When Fe3Co3Pt2 (space group Fmmm) is calculated with DFT (PBEsol), the mean density of states in a window of roughly ±0.2 eV centred on EF is 1.004 states/eV per atom, the spin polarization near EF is -44.07 % and the largest single-site spin moment (m_max) is 2.711 μB.
We ran r²SCAN+D3(BJ) on Ca3YPt4 (space group No. 139) and found that its mean density of states in a window of roughly ±0.2 eV centred on EF is 0.298 states/eV per atom.
We ran GFN1-xTB (tight binding) on Si2C3 (space group R3m) (at 2 GPa) (remark: doubtful: it relaxed to a cell whose proportions differ from the given one's by over 8%) and found that its mean density of states in a window of roughly ±0.2 eV centred on EF is 0.113 states/eV per atom.
We ran WC on Mo2Ag3Co3 (space group Amm2) (+3% uniaxial strain along [010]) and found that its mean density of states in a window of roughly ±0.2 eV centred on EF is 1.159 states/eV per atom and its largest single-site spin moment (m_max) is 0.000 μB.
We ran AM05 on Hf2NbGe2 (space group P4/mbm) and found that its mean density of states in a window of roughly ±0.2 eV centred on EF is 0.461 states/eV per atom.
When TiMoAs (space group P-62m) is calculated with DFT (r2SCAN), the mean density of states in a window of roughly ±0.2 eV centred on EF is 0.369 states/eV per atom.
When La2Ir4GaGe3 (space group No. 115) is calculated with vdW-DF-C09, the mean density of states in a window of roughly ±0.2 eV centred on EF is 0.617 states/eV per atom.
We ran hybrid DFT (HSE06) on In2BSbAs2 (space group No. 44) and found that its mean density of states in a window of roughly ±0.2 eV centred on EF is 0.046 states/eV per atom.
When BaIrO3 (space group No. 194) is calculated with DFT (PBEsol), the mean density of states in a window of roughly ±0.2 eV centred on EF is 0.471 states/eV per atom.
When PtAl3 (space group No. 194) is calculated with DFT (LDA) (remark: doubtful), the mean density of states in a window of roughly ±0.2 eV centred on EF is 0.493 states/eV per atom.
When YAu4Ga (space group No. 65) is calculated with DFT (PBEsol), the mean density of states in a window of roughly ±0.2 eV centred on EF is 0.470 states/eV per atom, the G_Hill is 32.81 GPa, the VRH-averaged elastic modulus E is 90.92 GPa, the Hill-averaged Poisson ratio is 0.385, the longitudinal wave velocity of the polycrystalline aggregate is 3.580 km s⁻¹ and the polycrystalline transverse sound velocity is 1.546 km s⁻¹.
When Pd3Sb4 (space group No. 12) (at 7.5 GPa) is calculated with SCAN+rVV10, the mean density of states in a window of roughly ±0.2 eV centred on EF is 0.388 states/eV per atom.
We ran r²SCAN+rVV10 on TaW5Re (space group Fmm2) and found that its mean density of states in a window of roughly ±0.2 eV centred on EF is 0.547 states/eV per atom.
When V3Co4Si (space group No. 47) is calculated with DFT (PBEsol), the mean density of states in a window of roughly ±0.2 eV centred on EF is 1.038 states/eV per atom, the spin polarization near EF is 48.26 % and the largest single-site spin moment (m_max) is 1.351 μB.
When RuCo3Cu (space group No. 160) is calculated with MS1, the mean density of states in a window of roughly ±0.2 eV centred on EF is 0.849 states/eV per atom, the spin polarization near EF is -17.88 % and the largest single-site spin moment (m_max) is 1.776 μB.
We ran rev-vdW-DF2 on VCu3 (space group No. 194) (remark: not the ground state) and found that its mean density of states in a window of roughly ±0.2 eV centred on EF is 0.909 states/eV per atom, its spin polarization near EF is 10.05 % and its largest single-site spin moment (m_max) is 1.401 μB.
When CsCl-type CoSi (space group Pm-3m) is calculated with r²SCAN+rVV10 (remark: doubtful: the average over energy may be far from the value at the Fermi level itself, and can even change the other way), the mean density of states in a window of roughly ±0.2 eV centred on EF is 0.522 states/eV per atom.
We ran HSEsol on SrCuPb (space group No. 194) (on the lattice of SrCuGe) and found that its mean density of states in a window of roughly ±0.2 eV centred on EF is 0.332 states/eV per atom.
We ran TASK on ZnSbP (space group No. 160) and found that its mean density of states in a window of roughly ±0.2 eV centred on EF is 0.253 states/eV per atom and its Fermi velocity averaged over the Fermi surface is 10.45 10⁵ m/s.
We ran DFT (PBEsol) on WHfSiGe3 (space group C2) and found that its mean density of states in a window of roughly ±0.2 eV centred on EF is 0.373 states/eV per atom.
When Hg3GeS2Se2 (space group No. 65) is calculated with DFT (r2SCAN), the mean density of states in a window of roughly ±0.2 eV centred on EF is 0.232 states/eV per atom.
When WVSSe3 (space group P3m1) is calculated with rev-vdW-DF2, the mean density of states in a window of roughly ±0.2 eV centred on EF is 0.544 states/eV per atom.
When Li4PtO4 (space group No. 87) is calculated with DFT (LDA) (remark: doubtful: it relaxed to a cell whose proportions differ from the given one's by over 8%), the mean density of states in a window of roughly ±0.2 eV centred on EF is 0.757 states/eV per atom.
We ran WC on Zr2AuAl3 (space group R-3m) and found that its mean density of states in a window of roughly ±0.2 eV centred on EF is 0.726 states/eV per atom.
When CaPt2ZnSi (space group No. 129) is calculated with r²SCAN-L, the mean density of states in a window of roughly ±0.2 eV centred on EF is 0.429 states/eV per atom.
When B2 TiRu (-1.5% uniaxial strain along [111], other dimensions held) is calculated with TPSS, the mean density of states in a window of roughly ±0.2 eV centred on EF is 0.262 states/eV per atom, the Fermi velocity averaged over the Fermi surface is 6.961 10⁵ m/s, the strain energy is 4.473 meV/atom and the uniaxial tensile stress (negative in compression) is -5.736 GPa.
When rock-salt ScP (space group No. 225) is calculated with hybrid DFT (HSE06), the mean density of states in a window of roughly ±0.2 eV centred on EF is 0.076 states/eV per atom.
When Co3Cu7 (space group Cm) (on the lattice of Rh3Cu7) is calculated with DFT (PBEsol), the mean density of states in a window of roughly ±0.2 eV centred on EF is 0.735 states/eV per atom, the spin polarization near EF is -56.30 % and the largest single-site spin moment (m_max) is 1.698 μB.
When VMoS2Te2 (space group No. 160) (on the lattice of WMoS2Te2) is calculated with DFT (LDA), the mean density of states in a window of roughly ±0.2 eV centred on EF is 0.342 states/eV per atom, the spin polarization near EF is -56.00 % and the largest single-site spin moment (m_max) is 0.713 μB.
When Ga5N3P2 (space group No. 160) (-1.5% biaxial strain in the (0001) plane) is calculated with BLYP, the mean density of states in a window of roughly ±0.2 eV centred on EF is 0.048 states/eV per atom.
When YFeIrSi2 (space group I-4m2) (+2% biaxial strain in the (001) plane) is calculated with optB88-vdW, the mean density of states in a window of roughly ±0.2 eV centred on EF is 0.411 states/eV per atom.
We ran DFT (LDA) on Ca2FePbO6 (space group No. 87) (on the lattice of Sr2FePbO6) and found that its mean density of states in a window of roughly ±0.2 eV centred on EF is 0.507 states/eV per atom, its spin polarization near EF is -56.57 % and its largest single-site spin moment (m_max) is 2.251 μB.